orthorhombic Ca2Pt2Sn (1 0 0) surface (space group Immm, No. 71), 8.9 Å thick layer
functional: DFT (PBEsol)
surface energy σ: 1.1 J/m²

rhombohedral CaMn2SnO6 (space group R3, No. 146), indium on the tin site, sublattice concentration 1/4
functional: r²SCAN+rVV10
net spin magnetic moment per cell: 31 μB
maximum spin magnetic moment on a single atom: 3.768 μB

orthorhombic Ga5AlN6 (space group Pmm2, No. 25), germanium on the gallium site (site 1 of 3), sublattice concentration 1/20
functional: hybrid DFT (HSE06)
calculated maximum gap around the Fermi energy: 3.168 eV
calculated E_LUMO − E_HOMO: 0.000 eV

Pt3NiO8 (space group R-3m), sheet, 1 layer
functional: DFT (LDA)
remark: doubtful: it includes the strain energy of another functional's geometry
E_form: -0.8 eV atom⁻¹

trigonal AuAg8In3 (space group P3m1, No. 156), neutral indium-on-silver antisite defect (site 3 of 8), 48 atoms per supercell
functional: hybrid DFT (HSE06)
remark: doubtful
density of states N(E) averaged over approximately EF ± 0.4 eV: 0.213 states/eV per atom

cubic FeCo2Ga (space group Fm-3m, No. 225), manganese on the iron site, sublattice concentration 1/8
functional: DFT (PBEsol)
remark: doubtful
net spin magnetic moment per cell: 39.2 μB

tetragonal V2MoO6 (1 0 1) surface (space group P42/mnm, No. 136), 8.1 Å thick layer
functional: vdW-DF-cx
remark: doubtful: it includes the strain energy of another functional's geometry
surface energy σ: 1.3 J/m²

orthorhombic In3P2As (space group Pmm2, No. 25), neutral indium-on-arsenic antisite defect, 24 atoms per supercell, pure elements as reference
functional: PET-OMat-S (machine-learned potential)
defect formation enthalpy ΔHf: 2.1 eV

trigonal ordered HfS0.4Se1.2Te0.4 (space group P3m1, No. 156), neutral missing tellurium atom (site 2 of 2), 45 atoms per supercell
functional: HSE12
density of states N(E) averaged over approximately EF ± 0.4 eV: 0.204 states/eV per atom

La4Cu2O (space group I4/mmm), (100) surface, 9.8 Å film
functional: DFT (r2SCAN)
work function φ: 2.4 eV

tetragonal FeCo2Ni2 (1 1 0) surface (space group I4mm, No. 107), 7.0 Å thick layer
functional: DFT (PBEsol)
work function φ: 4.8 eV

monoclinic NaCoNi2O6 (space group C2/m, No. 12), neutral missing oxygen atom (site 2 of 2), 30 atoms per supercell, pure elements as reference
functional: DFT (LDA)
remark: doubtful: it includes the strain energy of another functional's geometry
defect formation enthalpy ΔHf: 2.6 eV

orthorhombic Ti5Ru6Al (space group Immm, No. 71)
functional: hybrid DFT (HSE06)
calculated band-gap energy: 0.0 eV

cubic Cu3N, chromium on the copper site, 2.08% Cr doping
functional: DFT (LDA)
remark: doubtful: the moment doesn't fit the electron count, so bands are partly filled on this k-mesh
net spin magnetic moment per cell: 4.894 μB
maximum spin magnetic moment on a single atom: 4.079 μB

monoclinic Pd6AuSb2 (0 1 0) surface (space group C2/m, No. 12), 6.2 Å thick layer
functional: rev-vdW-DF2
calculated band-gap energy: 0.0 eV

tetragonal VPd (0 0 1) surface (space group P4/nmm, No. 129), 11.9 Å thick layer
functional: BEEF-vdW
remark: doubtful
density of states N(E) averaged over approximately EF ± 0.2 eV: 1.419 states/eV per atom